Simulation summary

In2SeS, sheet | DFT-LDA (remark: doubtful: it includes the strain energy of another functional's geometry) | mixing energy relative to isostructural InSe and InS sheets: 1.901 meV atom⁻¹